DFT results

Task: estimate the PET-OMAD-S (machine-learned potential) result for Mg₃ZnPt₆Si₂ (R3m) (remark: doubtful: the cell and its end members may not have kept one structure).
Answer: ΔH_mix relative to Mg₂Pt₃Si (R3̄m) and Zn₂Pt₃Si (R3̄m) -8.130 meV/atom